DFT results

InCuCo2 in P4/mmm, #123 by HSE06 hybrid DFT -> net magnetization 0.9 Bohr magnetons per atom
Pt8CuCo in Cmmm, #65 by PBEsol+SOC -> net magnetization 0.3 Bohr magnetons per atom
CuCeOS in P4/nmm, #129 by HSE06 hybrid DFT -> net magnetization 0.2 Bohr magnetons per atom
InPdNi2 in P4/mmm, #123 by HSE12s -> net magnetization 0.5 Bohr magnetons per atom
L10 AlMn, -0.5% uniaxial deformation along [100] by HISS -> net magnetization 2.0 Bohr magnetons per atom
AlMn2B2 MAB phase, +3% equibiaxial strain in (001) by BEEF-vdW -> net magnetization 0.2 Bohr magnetons per atom
Au4MnHf in P4/mmm, #123, under 4 GPa pressure by vdW-DF -> net magnetization 0.7 Bohr magnetons per atom
Rh2NiSb in I4/mmm by r2SCAN meta-GGA -> net magnetization 0.3 Bohr magnetons per atom
Ni5As in Cmmm by GGA-PBEsol -> net magnetization 0.0 Bohr magnetons per atom
CrS in P6_3/mmc, #194 by r2SCAN meta-GGA (remark: not the ground state) -> net magnetization 2.0 Bohr magnetons per atom
Ni5Au in Cmmm, #65 by HSE06 hybrid DFT (remark: doubtful: the cell isn't fully relaxed) -> net magnetization 0.8 Bohr magnetons per atom
Mn3Nb2Sc in P4/mmm, #123, under 8 GPa pressure by HSE12s (remark: doubtful: the cells may be in different spin or electronic states, so their differences needn't come from the stated change) -> net magnetization 1.2 Bohr magnetons per atom
Sn2ZnCrO6 in R3, #146 by DFT-LDA -> net magnetization 0.3 Bohr magnetons per atom
VF3 in Pm-3m, #221 by vdW-DF-cx -> net magnetization 0.5 Bohr magnetons per atom
Sn3CoRe2 in Cmmm, #65, fixed Mn2CoSn3 cell by LDA (VWN) (remark: doubtful: the result may owe much to the strain of another method's geometry) -> net magnetization 0.1 Bohr magnetons per atom
ZrVBr6 in P-31m, at 4.5 GPa by PBEsol+SOC -> net magnetization 0.0 Bohr magnetons per atom
TaV2MoSe6 in R3, at 5 GPa by TASK (remark: doubtful) -> net magnetization 0.3 Bohr magnetons per atom
Fe2RuIrSr2Si4 in C222, #21 by HSE06 hybrid DFT -> net magnetization 0.4 Bohr magnetons per atom
Ni2Co2Ru in C2/m, #12 by PBEsol+SOC -> net magnetization 0.8 Bohr magnetons per atom
Ir2CoNi in C2/m, -0.75% uniaxial strain along [100] by GGA-PBEsol -> net magnetization 0.6 Bohr magnetons per atom
Cu3AgCo in R3m, #160 by TASK -> net magnetization 0.4 Bohr magnetons per atom
omega-Fe by r2SCAN-L -> net magnetization 2.7 Bohr magnetons per atom [observed: Fe (α, bcc): saturation moment per atom 2.2 μB (low temperature)]
defect chalcopyrite Ga2MnS4, +3% biaxial (001) strain at constant perpendicular cell length by HSE06 hybrid DFT -> net magnetization 0.7 Bohr magnetons per atom
Ir2Ni in P-3m1, #164, fixed RuIr2 cell by GGA-PBEsol -> net magnetization 0.1 Bohr magnetons per atom
CsCl-type CoSi in Pm-3m, #221, +6.75% shear deformation between [001] and [110] by OFR2 -> net magnetization 0.3 Bohr magnetons per atom
CrCuO2 in Cmcm, #63, under 1.5 GPa pressure by r2SCAN meta-GGA -> net magnetization 0.0 Bohr magnetons per atom
FePd7 in Fm-3m, #225 by DFT-LDA -> net magnetization 0.7 Bohr magnetons per atom
Heusler FeCo2Si, -2.4% uniaxial deformation along [001] by OFR2 -> net magnetization 1.4 Bohr magnetons per atom [observed: unstrained FeCo2Si (L2_1, Fm-3m): saturation moment per atom 1.5 μB (5 K, bulk, prepared at 1000 C)]
VTiO3 in R3c, #161 by TASK (remark: not the ground state) -> net magnetization 0.6 Bohr magnetons per atom
Fe6La3SiGe2 in C2/m, #12 by GGA-PBEsol (remark: doubtful: it relaxed to a cell whose proportions differ from the given one's by over 8%) -> net magnetization 0.6 Bohr magnetons per atom
Ge2MnTe4 in C2/m, #12 by HSE06 hybrid DFT -> net magnetization 0.6 Bohr magnetons per atom
Mn4Zn3GaPb4 in Amm2 by AM05 (remark: not the ground state) -> net magnetization 1.1 Bohr magnetons per atom